First-principles data

Q: What does r²SCAN+rVV10 give for the orthorhombic Ag₂Br₄Hg (0 4 1) surface (Cmmm)?
A: The surface formation energy is 0.32 J m-2.

Task: estimate the DFT-r2SCAN result for the tetragonal BMo₂ (1 0 1) surface (I4/mcm).
Answer: surface formation energy 3.20 J m-2

Q: What does r²SCAN+rVV10 give for the (1-12) surface of LiMoOBrF4 (P1)?
A: The surface formation energy is 0.25 J m-2.

Task: estimate the DFT-r2SCAN result for the monoclinic Bi₈F₆Si (1 0 0) surface (C2/c).
Answer: surface formation energy 0.17 J m-2

Q: What does DFT-r2SCAN give for the monoclinic ordered CsBr₀.₅Cl₂.₅ (0 1 0) surface (P2₁/m)?
A: The surface formation energy is 0.09 J m-2.

Task: estimate the r²SCAN+D4 result for the (110) surface of Hg2Se (Cmcm).
Answer: surface formation energy 0.26 J m-2

Task: estimate the DFT-r2SCAN result for the cubic Be₃CrN₄ (1 1 1) surface (P4̄3m) (another cut, no spin) (remark: may be polar).
Answer: surface formation energy 2.65 J m-2

Task: estimate the DFT-r2SCAN result for the trigonal AlCu₄Si (101̄2) surface (P3m1) (remark: perhaps lowered by a distortion).
Answer: surface formation energy 1.06 J m-2

Task: estimate the r²SCAN+rVV10 result for the (11-21) surface of PoTe (P3221).
Answer: surface formation energy 0.36 J m-2

Q: What does DFT-r2SCAN give for the orthorhombic HoNiSc (0 1 2) surface (Pnma) (no spin)?
A: The surface formation energy is 1.37 J m-2.

Q: What does DFT-r2SCAN give for the monoclinic As₂CuLuZn (1 1 2̄) surface (P2/m)?
A: The surface formation energy is 0.68 J m-2.

Task: estimate the DFT-r2SCAN result for the (110) surface of NaBiTe2 (Fd-3m).
Answer: surface formation energy 0.30 J m-2

Q: What does r²SCAN+rVV10 give for the cinnabar HgTe (101̄0) surface (P3₁21)?
A: The surface formation energy is 0.29 J m-2.

Task: estimate the DFT-r2SCAN result for the hexagonal Ge₃Hf₅N (0001) surface (P6₃/mcm).
Answer: surface formation energy 2.06 J m-2

Task: estimate the r²SCAN+rVV10 result for the monoclinic AsIn₃Se₃ (1 0 0) surface (Cm) (remark: may be polar).
Answer: surface formation energy 0.62 J m-2

Task: estimate the DFT-r2SCAN result for the cubic Ge₄In₃Ir₃ (3 2 1) surface (Im3̄m).
Answer: surface formation energy 1.15 J m-2

Q: What does DFT-r2SCAN give for the (001) surface of CuAsTeSe (P21/m)?
A: The surface formation energy is 0.09 J m-2.

Task: estimate the r²SCAN+U result for the tetragonal CrNbO₆Ti (1 0 0) surface (P4̄2₁m).
Answer: surface formation energy 1.18 J m-2

Task: estimate the r²SCAN+rVV10 result for the rock salt SnTe (2 1 0) surface (Fm3̄m).
Answer: surface formation energy 0.39 J m-2

Q: What does DFT-r2SCAN give for the rhombohedral C₃SiTi₄ (011̄5) surface (R3̄m)?
A: The surface formation energy is 2.28 J m-2.

Q: What does r²SCAN+rVV10 give for the (20-1) surface of Ag3CdIn4 (P1)?
A: The surface formation energy is 0.77 J m-2.

Q: What does DFT-r2SCAN give for the (100) surface of CaH2 (P42/mnm)?
A: The surface formation energy is 0.58 J m-2.

Q: What does DFT-PBEsol give for the tetragonal Cu₂MgSi₂ (1 0 3) surface (I4/mmm)?
A: The surface formation energy is 1.21 J m-2.

Task: estimate the r²SCAN+rVV10 result for the (0001) surface of SnGeSb2Te2 (P3m1).
Answer: surface formation energy 0.23 J m-2